Simulation summary

Compound  Space group  Case  measured  Method  Remark  Result
SnGeS4  I-4  -  -  DFT (PBEsol)  -  hole eff. mass (directional harmonic avg.) 0.549 mₑ
La2BrCl5  Pm, monoclinic  -  -  DFT (PBE)  doubtful  hole eff. mass (directional harmonic avg.) 1.127 mₑ
HfZrGe2O8  Pm, monoclinic  -  -  WC  -  hole eff. mass (directional harmonic avg.) 1.792 mₑ
2H-PbI2  -  two-dimensional crystal, 3 layers  -  PBE+D3(BJ)  -  hole eff. mass (directional harmonic avg.) 6.000 mₑ
YNbO4  P2_1, monoclinic  -  -  DFT (PBEsol)  -  hole eff. mass (directional harmonic avg.) 1.729 mₑ
SrPbTi2O6  Fm-3m, cubic  -  -  r2SCAN meta-GGA  doubtful  hole eff. mass (directional harmonic avg.) 1.392 mₑ
In3GaTeSe3  Cm, monoclinic  -  -  PBE+D3(BJ)  -  hole eff. mass (directional harmonic avg.) 0.104 mₑ; Hill shear modulus 15.05 GPa; VRH-averaged elastic modulus E 37.99 GPa
Sn2SiGe3N8  Pm, monoclinic  -  -  revPBE  doubtful  hole eff. mass (directional harmonic avg.) 5.155 mₑ
SrCa3Pb2Ti2O12  P-4  -  -  PBEsol+U  doubtful  hole eff. mass (directional harmonic avg.) 3.784 mₑ
Ga2SeS  P6_3mc, hexagonal  two-dimensional crystal, 2 layers  -  GLLB-SC  -  hole eff. mass (directional harmonic avg.) 3.597 mₑ
BaSrTi2O6  Fm-3m  -  -  DFT-LDA  doubtful  hole eff. mass (directional harmonic avg.) 1.097 mₑ
Zr2SnSiO8  I-4m2, tetragonal  -  -  DFT (PBE)  -  hole eff. mass (directional harmonic avg.) 3.528 mₑ; Hill shear modulus 63.33 GPa; VRH-averaged elastic modulus E 170.6 GPa; c11 294.9 GPa; c12 96.78 GPa
In3GaSe4  -  two-dimensional crystal  -  DFT (PBE)  -  hole eff. mass (directional harmonic avg.) 4.393 mₑ
BAs  P3m1, trigonal  two-dimensional crystal, 1 layer  -  rev-vdW-DF2  doubtful  hole eff. mass (directional harmonic avg.) 0.157 mₑ
Ga4Al2As3NP2  C2, monoclinic  -  -  DFT (PBE)  doubtful  hole eff. mass (directional harmonic avg.) 0.166 mₑ
ZnTe  -  -  hole mass = 0.6 m_e (300 K)  GLLB-SC  -  hole eff. mass (directional harmonic avg.) 0.201 mₑ
Na2LiBi3S6  C2/m, monoclinic  -  -  optB88-vdW  doubtful  hole eff. mass (directional harmonic avg.) 0.869 mₑ
Sn2Pb3Ge3Te2Se6  Cm, monoclinic  -  -  r2SCAN+rVV10  -  hole eff. mass (directional harmonic avg.) 0.458 mₑ
GeSb2SeTe3  R3m, rhombohedral  -  -  rev-vdW-DF2  doubtful: the gap is so narrow that the bands may be inverted  hole eff. mass (directional harmonic avg.) 0.274 mₑ
KLaZrTiO6  I-4  -  -  AM05  -  hole eff. mass (directional harmonic avg.) 1.241 mₑ
Cu2WS2Se2  Fmm2, orthorhombic  -  -  LDA+U  -  hole eff. mass (directional harmonic avg.) 0.610 mₑ
SnSiGe2O8  C2  -  -  DFT (PBEsol)  -  hole eff. mass (directional harmonic avg.) 3.353 mₑ; Hill shear modulus 19.41 GPa; VRH-averaged elastic modulus E 39.93 GPa; maximum zone-centre phonon frequency ω_max of the modelled cell 1028 1/cm; mixing energy relative to SnSi3O8 and SnGe3O8 in the C2 structure 4.497 meV atom⁻¹; νH 0.028
La3YZr4O14  R-3m, rhombohedral  -  -  LAK  doubtful  hole eff. mass (directional harmonic avg.) 0.881 mₑ
2H-MoTe2  -  two-dimensional crystal, 2 layers  -  rev-vdW-DF2  doubtful  hole eff. mass (directional harmonic avg.) 8.117 mₑ